Formula, Space group, Case, measured, Functional, Remark, Result
Bi2Te3, R-3m, -, "C44 = 27.38 GPa (single crystal, 300 K, sound velocity)", GFN1-xTB (tight binding), -, elastic constant C44 40.07 GPa; Poisson's ratio (Hill) 0.362
C15 ZrV₂, Fd-3m, (001)-plane biaxial strain: -1.2%, -, PBEsol, without LO-TO splitting, highest phonon wavenumber at q = 0 (without LO–TO splitting) 260 cm^-1
ZrPt₂Se₆, P-3m1, (0001)-plane biaxial strain: -1.2%, -, rev-vdW-DF2, -, average volume per atom 22 Å³/atom
anatase-type tin dioxide, I4₁/amd, (100)-plane biaxial strain: -4.5%, unstrained SnO2 (P42/mnm): band gap = 3.47 eV (298 K), GW (G0W0@PBE), -, calculated Eg^dir 4.321 eV
KSrSnBiO₆, F-43m, -, -, PBE, doubtful, density of electronic states g(E) within roughly 0.2 eV on either side of the Fermi level 0.159 states/eV per atom
gamma-titanium aluminide, -, -, "TiAl (tetragonal P4/mmm): a = 2.826, c = 4.074 Å (phase in multiphase Dy-doped Ti-Al alloy, XRD Rietveld refinement); TiAl (γ, P4/mmm): density = 3.83 g/cm³", PBE, -, mass density 3.833 g/cm^3; ⟨dNN⟩ 2.821 Å; cell parameter a 2.821 Å; c 4.076 Å; shortest interatomic distance involving Al 2.821 Å
WNbAl10, P312, "-3% uniaxial strain along [0001], other dimensions held", -, PBEsol, -, strain energy per atom 12.27 meV/atom; uniaxial normal stress (compression negative) -8.531 GPa
InTaO₃, R32, -, -, HSEsol, -, calculated Eg^dir 0.245 eV